First-principles data

According to RPBE, Si-site W at the (113) twin boundary in the C54 phase of TiSi2 (one solute atom per 0.72 nm², with a the shortest axis and c the longest) (remark: not checked against measurements) has a segregation energy at the most stable site, relative to a substitutional site in bulk TiSi2 (negative = favorable segregation) of -1.65 eV.